Computed values

With HISS, we obtain for H_i close to the Si(111)–SiO2 boundary (d = 5.2 Å from interface 1 into a-SiO2, bonding: 1 H (q = +1), 1 H (q = -1)) (remark: one site in one model; its rebonding leaves an atom further out short of a bond; the defect moves or rebonds away from this site; the same calculation in HSE06 missed its lab check) an effective correlation energy U (charge 0) of 0.90 eV.

With TASK, we obtain for O_i point defect near the interface of a-HfO2 on a-SiO2 (on the amorphous SiO2 side of interface 1 at 5.0 Å, 1 O + 1 Si neighbours in the 0 state and 2 Si in the -2 state) (remark: one site in one model; the same calculation in HSE06 missed its lab check) an effective correlation energy U (charge -1) of 0.10 eV.

Calculations on nitrogen on the oxygen site near the Al2O3/GaN(0001) interface (1.8 Å deep in a-Al2O3 on N-face GaN (000-1), interface 2, 3 Al neighbours) with HISS (remark: one site in one model; the defect moves or rebonds away from this site; the same calculation in HSE06 missed its lab check) yield an effective correlation energy U (charge 0) of 0.75 eV.

With TASK, we obtain for an O vacancy near the interface of HfO2 on GaN(0001) (3.3 Å into the amorphous HfO2 from interface 1, the Ga face, (0001), of GaN against HfO2, at a site bonded to 4 Hf) (remark: one site in one model; not converged with the cell's size; the same calculation in HSE06 missed its lab check) an effective correlation energy U (charge 0) of 1.16 eV and an effective correlation energy U (charge -1) of -0.61 eV.

Calculations on substitutional In on an Hf site near the amorphous HfO2/amorphous InGaZnO4 interface (1.5 Å from interface 1 in a-HfO2, coordinated by 6 O) with HSE (remark: one site in one model; includes a wider rearrangement of the stack; involves a charge at which the stack's own anions bond to each other; not converged with the cell's size; this method missed its lab check) yield an effective correlation energy U (charge 0) of -1.60 eV.

Calculations on substitutional Zn on an Al site near the amorphous Al2O3/amorphous InGaZnO4 interface (0.4 Å from interface 2 in a-Al2O3, coordinated by 4 O) with HSE (remark: one site in one model; involves a charge at which the stack's own anions bond to each other; not converged with the cell's size; this method missed its lab check) yield an effective correlation energy U (charge 0) of -0.13 eV.

Calculations on As on Ga's site near the interface of Al2O3 on cation-terminated In0.5Ga0.5As(001) (9.3 Å into the In0.5Ga0.5As from interface 2, the lower cation-terminated (001) face of In0.5Ga0.5As against Al2O3, at a site bonded to 4 As) with HSE (remark: one site in one model; this method missed its lab check) yield an effective correlation energy U (charge +1) of 0.31 eV.

Calculations on Zn on Si's site near the interface of pseudomorphic Si0.75Ge0.25 on Si(001) (2.0 Å on the Si side of interface 1, site bonded to 4 Si atoms) with TASK (remark: one site in one model; the same calculation in HSE06 missed its lab check) yield an effective correlation energy U (charge -1) of 0.32 eV.

Calculations on an O vacancy near the interface of Al2O3 on Ga-terminated GaAs(001) (0.1 Å into the amorphous Al2O3 from interface 2, the lower cation-terminated (001) face of GaAs against Al2O3, at a site bonded to 1 Al + 2 Ga) with TASK (remark: one site in one model; a lower structure may be missing; the same calculation in HSE06 missed its lab check) yield an effective correlation energy U (charge +1) of -0.91 eV.

With r²SCAN, we obtain for interstitial H near the interface of nitrided SiO2 on the polar faces of 4H-SiC (4.7 Å into the 4H-SiC from interface 2, the C face, (000-1), of 4H-SiC against nitrided SiO2, bonded to 1 C at charge +1, bonded to 4 Si at charge -1) (remark: one site in one model; its depth differs with its charge; the same calculation in HSE06 missed its lab check) an effective correlation energy U (charge 0) of -0.98 eV.

With r²SCAN, we obtain for substitutional Cu on an Ga site near the amorphous Al2O3/amorphous InGa3Zn2O8 interface (0.4 Å from interface 1 in a-InGa3Zn2O8, coordinated by 4 O) (remark: one site in one model; includes a wider rearrangement of the stack) an effective correlation energy U (charge 0) of 1.80 eV.

With r²SCAN, we obtain for As on In's site near the interface of HfO2 on In-terminated InAs(001) (0.9 Å into the InAs from interface 2, the lower cation-terminated (001) face of InAs against HfO2, at a site bonded to 2 As + 2 O) (remark: one site in one model; the same calculation in HSE06 missed its lab check) an effective correlation energy U (charge +1) of -0.34 eV.

Calculations on N on O's site near the interface of Al2O3 on Al0.25Ga0.75N(0001) (1.1 Å into the amorphous Al2O3 from interface 2, the N face, (000-1), of Al0.25Ga0.75N against Al2O3, at a site bonded to 3 Al) with r²SCAN (remark: one site in one model; the same calculation in HSE06 missed its lab check) yield an effective correlation energy U (charge 0) of 1.47 eV.

With TASK, we obtain for interstitial H near the pseudomorphic Al0.5Ga0.5N/GaN(0001) interface (5.1 Å into GaN from interface 2, N face (000-1) of GaN against Al0.5Ga0.5N, bonded to 1 N at charge +1 and to 3 Ga at charge -1) (remark: one site in one model; its depth differs with its charge; the same calculation in HSE06 missed its lab check) an effective correlation energy U (charge 0) of -2.00 eV.

Calculations on the N_O substitutional defect near the SiO2/Al0.25Ga0.75N interface, polar-face model (5.5 Å deep in a-SiO2 on N-face Al0.25Ga0.75N (000-1), interface 2, 2 Si neighbours) with TASK (remark: one site in one model; not converged with the cell's size; an unsure charge correction; the same calculation in HSE06 missed its lab check) yield an effective correlation energy U (charge +2) of 1.24 eV.

Calculations on an O vacancy near the interface of HfO2 on In-terminated InP(001) (3.3 Å into the amorphous HfO2 from interface 1, the upper cation-terminated (001) face of InP against HfO2, at a site bonded to 4 Hf) with HISS (remark: one site in one model; not converged with the cell's size; a lower structure may be missing; the same calculation in HSE06 missed its lab check) yield an effective correlation energy U (charge +1) of -2.85 eV.